When Cd2HgZnSe4 (space group Imm2) is calculated with GGA-PBEsol, the ΔE vs. Amm2 order is -1.673 meV/atom.